Formula  System  Functional  Remark  E_B(Hf 4f7/2) − E_B(substrate Hf 4f7/2) [eV]  Initial-state contribution to the Hf 4f7/2 core-level shift relative to the substrate peak [eV]  Final-state relaxation term in BE(Hf 4f7/2) − BE(substrate Hf 4f7/2) [eV]
F-terminated amorphous HfO2 (6.7 F nm⁻²)  surface Hf atom (bonded to 4 O and F, and to 2 F of the adsorbate; 3.3 Å below the adsorbate-free surface's top heavy atom) beside reacted NF3 (split into NO (with O from the slab, with no bond to the surface) and 3 × F (on Hf)), surface coverage 0.84 nm⁻²  r²SCAN ΔSCF on r²SCAN+rVV10 geometries  its lab check passed, but had no case like this; one small patch, and a learned potential made the glass; the surface is metastable, as it has a lower form; other products may be lower; less sure for a transition metal in a compound  0.39  0.15  0.24